Crystal & Symmetry & System & measured & Theory & Remark & Formation energy [eV/atom] \\
\hline
Pb2SeTe & P3m1 & - & - & PET-MAD-S 1.6 (machine-learned potential) & - & -0.44 \\
As$_2$Se & I4$_1$/amd & - & - & PBEsol & - & 0.04 \\
Hf$_3$PtSi$_4$ & Pm & - & - & PBEsol & - & -0.68 \\
TiMoCN & R3m & - & - & PBE & - & -0.75 \\
SnZn$_3$S$_4$ & P4/mmm & - & - & rev-vdW-DF2 & - & -0.58 \\
Co2Ge & Pnma & - & - & SCAN & doubtful: it includes the strain energy of another functional's geometry & -0.10 \\
TaW$_2$Mo$_3$C$_6$ & P3m1 & - & - & PBE & - & -0.21 \\
NaYS2 & R-3m & - & - & MACE-MPA-0+D3(BJ) (machine-learned potential) & - & -2.00 \\
HfZrTi$_2$Si$_4$ & Pm & - & - & AM05 & doubtful: it includes the strain energy of another functional's geometry & -0.90 \\
CoCu$_2$Ag$_3$In$_6$ & P2/m & - & - & PET-OMat-S (machine-learned potential) & - & 0.04 \\
CoRuSi4 & P4/mmm & - & - & r2SCAN & doubtful: it includes the strain energy of another functional's geometry & -0.35 \\
AgBiO$_2$ & R-3m & - & - & r2SCAN & - & -0.65 \\
Ga$_{12}$P$_6$As$_3$BiSb$_2$ & P1 & - & - & PBE & doubtful: it includes the strain energy of another functional's geometry & -0.25 \\
rock-salt lanthanum arsenide & - & - & formation enthalpy -73 kcal/mol (NaCl structure) & RPBE & - & -1.56 \\
RuCuBC & Amm2 & - & - & PET-OMat-S (machine-learned potential) & - & 0.45 \\
SnGeSb4Se8 & Cm & - & - & revTPSS & doubtful: it includes the strain energy of another functional's geometry & -0.24 \\
PbBiGaTe$_4$ & I-4m2 & - & - & r2SCAN & - & -0.13 \\
MgSiCSe & R3m & - & - & PBEsol+D3(BJ) & doubtful: it includes the strain energy of another functional's geometry & 0.20 \\
MnTe & Fm-3m & spins ferromagnetic & MnTe (hexagonal, P63/mmc): formation enthalpy -109.2 kJ/mol (298 K) & TPSS & doubtful: it includes the strain energy of another functional's geometry & -0.04 \\
thallium silver indium chloride Tl2AgInCl6 & P-3m1 & - & - & MACE-MPA-0 (machine-learned potential) & - & -1.06 \\
La2YLuO6 & P3m1 & - & - & PBE & - & -3.42 \\
ordered Ge$_{0.5}$Si$_{0.5}$O$_2$ & C2 & - & - & r2SCAN & doubtful: it includes the strain energy of another functional's geometry & -2.36 \\
Mg$_2$GeSiN$_4$ & Pc & - & - & PET-MAD-S 1.6+D3(BJ) (machine-learned potential) & - & -1.13 \\
lutetium yttrium aluminum oxide LuYAl2O6 & I-42m & - & - & PBE & doubtful: it includes the strain energy of another functional's geometry & -3.25 \\